{"compound": "orthorhombic ScPtZn", "space_group": "Cmcm", "system": "r²SCAN meta-GGA geometry, axes labelled b, c, a from longest to shortest", "method": "HSE06", "Sharvin conductance per unit area through the (001) plane [×10¹⁵ S/m²]": 0.556, "Sharvin conductance per unit area through the (100) plane [×10¹⁵ S/m²]": 0.677, "Sharvin conductance per unit area through the (010) plane [×10¹⁵ S/m²]": 0.437, "Sharvin conductance per unit area through the (110) plane [×10¹⁵ S/m²]": 0.655, "Sharvin conductance per unit area through the (101) plane [×10¹⁵ S/m²]": 0.626, "Sharvin conductance per unit area through the (011) plane [×10¹⁵ S/m²]": 0.514}
{"compound": "LaPt", "space_group": "Cmcm", "method": "HSE06", "remark": "not checked against measurements", "Sharvin conductance per unit area through the (111) plane [×10¹⁵ S/m²]": 0.697, "direction-averaged specific Sharvin conductance [×10¹⁵ S/m²]": 0.644}
{"compound": "Heusler Ni2HfAl", "system": "relaxed using the r2SCAN functional", "method": "LAK", "Sharvin conductance per unit area through the (001) plane [×10¹⁵ S/m²]": 0.672, "Sharvin conductance per unit area through the (110) plane [×10¹⁵ S/m²]": 0.770, "Sharvin conductance per unit area through the (111) plane [×10¹⁵ S/m²]": 0.830}
{"compound": "hexagonal Zr5AgSb3", "space_group": "P63/mcm", "system": "relaxed using the r2SCAN functional", "method": "PBEsol", "Sharvin conductance per unit area through the (0001) plane [×10¹⁵ S/m²]": 0.415, "Sharvin conductance per unit area through the (10-10) plane [×10¹⁵ S/m²]": 0.220, "Sharvin conductance per unit area through the (11-20) plane [×10¹⁵ S/m²]": 0.222, "Sharvin conductance per unit area through the (10-11) plane [×10¹⁵ S/m²]": 0.365}
{"compound": "alpha-NbPd3", "system": "relaxed using the r2SCAN functional", "method": "r2SCAN with spin–orbit coupling", "Sharvin conductance per unit area through the (001) plane [×10¹⁵ S/m²]": 0.451, "Sharvin conductance per unit area through the (100) plane [×10¹⁵ S/m²]": 0.587, "Sharvin conductance per unit area through the (110) plane [×10¹⁵ S/m²]": 0.629, "Sharvin conductance per unit area through the (101) plane [×10¹⁵ S/m²]": 0.560, "Sharvin conductance per unit area through the (111) plane [×10¹⁵ S/m²]": 0.610}
{"compound": "orthorhombic dinickel germanide", "system": "r2SCAN-optimized geometry with lattice parameters b < a < c", "method": "PBEsol", "Sharvin conductance per unit area through the (111) plane [×10¹⁵ S/m²]": 0.633}
{"compound": "hexagonal Ti2GaN", "space_group": "P63/mmc", "system": "relaxed using the r2SCAN functional", "method": "HSE06", "Sharvin conductance per unit area through the (0001) plane [×10¹⁵ S/m²]": 0.465, "Sharvin conductance per unit area through the (10-10) plane [×10¹⁵ S/m²]": 0.442, "Sharvin conductance per unit area through the (11-20) plane [×10¹⁵ S/m²]": 0.438, "Sharvin conductance per unit area through the (10-11) plane [×10¹⁵ S/m²]": 0.458}
{"compound": "rhombohedral MgZr2", "space_group": "R-3m", "system": "relaxed using the r2SCAN functional", "method": "r2SCAN", "Sharvin conductance per unit area through the (0001) plane [×10¹⁵ S/m²]": 0.163, "Sharvin conductance per unit area through the (10-10) plane [×10¹⁵ S/m²]": 0.441, "Sharvin conductance per unit area through the (11-20) plane [×10¹⁵ S/m²]": 0.451, "Sharvin conductance per unit area through the (10-11) plane [×10¹⁵ S/m²]": 0.438}
{"compound": "orthorhombic tricopper germanide", "system": "r²SCAN meta-GGA geometry, axes labelled b, c, a from longest to shortest", "method": "r2SCAN with spin–orbit coupling", "Sharvin conductance per unit area through the (001) plane [×10¹⁵ S/m²]": 0.703, "Sharvin conductance per unit area through the (100) plane [×10¹⁵ S/m²]": 0.808, "Sharvin conductance per unit area through the (010) plane [×10¹⁵ S/m²]": 0.805, "Sharvin conductance per unit area through the (110) plane [×10¹⁵ S/m²]": 0.835, "Sharvin conductance per unit area through the (101) plane [×10¹⁵ S/m²]": 0.795, "Sharvin conductance per unit area through the (011) plane [×10¹⁵ S/m²]": 0.746}
{"compound": "cubic Cd3In", "space_group": "Pm-3m", "method": "HSE06", "remark": "not checked against measurements; the lattice has imaginary phonons at 295 K in one or more functionals", "Sharvin conductance per unit area through the (001) plane [×10¹⁵ S/m²]": 0.896, "Sharvin conductance per unit area through the (110) plane [×10¹⁵ S/m²]": 0.891, "Sharvin conductance per unit area through the (111) plane [×10¹⁵ S/m²]": 0.876, "direction-averaged specific Sharvin conductance [×10¹⁵ S/m²]": 0.887}
{"compound": "orthorhombic LaRh3Si2", "space_group": "Imma", "system": "r²SCAN meta-GGA geometry, axes labelled b, a, c from longest to shortest", "method": "r2SCAN", "Sharvin conductance per unit area through the (001) plane [×10¹⁵ S/m²]": 0.138, "Sharvin conductance per unit area through the (100) plane [×10¹⁵ S/m²]": 0.227, "Sharvin conductance per unit area through the (010) plane [×10¹⁵ S/m²]": 0.169, "Sharvin conductance per unit area through the (110) plane [×10¹⁵ S/m²]": 0.221, "Sharvin conductance per unit area through the (101) plane [×10¹⁵ S/m²]": 0.190, "Sharvin conductance per unit area through the (011) plane [×10¹⁵ S/m²]": 0.150}
{"compound": "LuPtIn", "space_group": "P-62m", "system": "r2SCAN structure", "method": "PBEsol", "Sharvin conductance per unit area through the (0001) plane [×10¹⁵ S/m²]": 0.626, "Sharvin conductance per unit area through the (10-10) plane [×10¹⁵ S/m²]": 0.358, "Sharvin conductance per unit area through the (11-20) plane [×10¹⁵ S/m²]": 0.365, "Sharvin conductance per unit area through the (10-11) plane [×10¹⁵ S/m²]": 0.612}